Formula, Space group, System, Functional, Result
monoclinic Pd₃S₄Cl₂, C2/m, -, "PET-MAD, harmonic (on a structure that the potential relaxed and DFT didn't)", "lowest Γ-point optical phonon frequency from a machine-learned potential (negative if imaginary) 23 cm-1; highest Γ-point phonon frequency without LO-TO splitting (machine-learning potential) 446 cm-1; lowest cell-doubling zone-boundary phonon frequency (MLIP, imaginary modes shown as negative) 9 cm-1; largest imaginary phonon frequency from a machine-learning potential (given as negative, 0 if none) 0 cm-1; highest phonon wavenumber calculated with a machine-learning force field 451 cm-1; average phonon frequency from a machine-learning interatomic potential 214 cm-1"
monoclinic CdLi₂Cl₄, Pc, -, "a learned potential, harmonic, on a structure that the potential relaxed and DFT didn't", "lowest Γ-point optical phonon frequency from a machine-learned potential (negative if imaginary) 53 cm-1; highest Γ-point phonon frequency without LO-TO splitting (machine-learning potential) 430 cm-1; lowest cell-doubling zone-boundary phonon frequency (MLIP, imaginary modes shown as negative) 15 cm-1; largest imaginary phonon frequency from a machine-learning potential (given as negative, 0 if none) 0 cm-1; highest phonon wavenumber calculated with a machine-learning force field 468 cm-1; average phonon frequency from a machine-learning interatomic potential 186 cm-1"
triclinic Ag₃K₃F₁₃, P1, -, "PET-OMat, harmonic (on a structure that the potential relaxed and DFT didn't)", "lowest Γ-point optical phonon frequency from a machine-learned potential (negative if imaginary) 27 cm-1; highest Γ-point phonon frequency without LO-TO splitting (machine-learning potential) 583 cm-1; lowest cell-doubling zone-boundary phonon frequency (MLIP, imaginary modes shown as negative) 10 cm-1; largest imaginary phonon frequency from a machine-learning potential (given as negative, 0 if none) 0 cm-1; highest phonon wavenumber calculated with a machine-learning force field 602 cm-1; average phonon frequency from a machine-learning interatomic potential 217 cm-1"
NaLiBa2H6, Fm-3m, -, "PET-MAD, harmonic (on a structure that the potential relaxed and DFT didn't)", "lowest Γ-point optical phonon frequency from a machine-learned potential (negative if imaginary) 72 cm-1; highest Γ-point phonon frequency without LO-TO splitting (machine-learning potential) 1192 cm-1; lowest cell-doubling zone-boundary phonon frequency (MLIP, imaginary modes shown as negative) 65 cm-1; largest imaginary phonon frequency from a machine-learning potential (given as negative, 0 if none) 0 cm-1; highest phonon wavenumber calculated with a machine-learning force field 1192 cm-1; average phonon frequency from a machine-learning interatomic potential 528 cm-1"
cubic OsLiO₃, Im3̄, -, "PET-OMat, harmonic, on a structure that the potential relaxed and DFT didn't", "lowest Γ-point optical phonon frequency from a machine-learned potential (negative if imaginary) -136 cm-1; highest Γ-point phonon frequency without LO-TO splitting (machine-learning potential) 681 cm-1; lowest cell-doubling zone-boundary phonon frequency (MLIP, imaginary modes shown as negative) -134 cm-1; largest imaginary phonon frequency from a machine-learning potential (given as negative, 0 if none) -136 cm-1; highest phonon wavenumber calculated with a machine-learning force field 687 cm-1"
tetragonal Sc₂Ba₂O₅, P4/mmm, -, "PET-MAD, harmonic (on a structure that the potential relaxed and DFT didn't)", "lowest Γ-point optical phonon frequency from a machine-learned potential (negative if imaginary) 80 cm-1; highest Γ-point phonon frequency without LO-TO splitting (machine-learning potential) 729 cm-1; lowest cell-doubling zone-boundary phonon frequency (MLIP, imaginary modes shown as negative) 32 cm-1; largest imaginary phonon frequency from a machine-learning potential (given as negative, 0 if none) 0 cm-1; highest phonon wavenumber calculated with a machine-learning force field 783 cm-1; average phonon frequency from a machine-learning interatomic potential 277 cm-1"
orthorhombic Ca₃FeS₄O₁₆, Pmm2, element: Fe, "PET-OMat, harmonic (on a structure that the potential relaxed and DFT didn't)", "lowest Γ-point optical phonon frequency from a machine-learned potential (negative if imaginary) -38 cm-1; highest Γ-point phonon frequency without LO-TO splitting (machine-learning potential) 1120 cm-1; lowest cell-doubling zone-boundary phonon frequency (MLIP, imaginary modes shown as negative) -37 cm-1; largest imaginary phonon frequency from a machine-learning potential (given as negative, 0 if none) -38 cm-1; highest phonon wavenumber calculated with a machine-learning force field 1172 cm-1"
HgCdO2, Cm, -, "PET-MAD, harmonic (on a structure that the potential relaxed and DFT didn't)", "lowest Γ-point optical phonon frequency from a machine-learned potential (negative if imaginary) 9 cm-1; highest Γ-point phonon frequency without LO-TO splitting (machine-learning potential) 707 cm-1; lowest cell-doubling zone-boundary phonon frequency (MLIP, imaginary modes shown as negative) 5 cm-1; largest imaginary phonon frequency from a machine-learning potential (given as negative, 0 if none) 0 cm-1; highest phonon wavenumber calculated with a machine-learning force field 707 cm-1; average phonon frequency from a machine-learning interatomic potential 244 cm-1"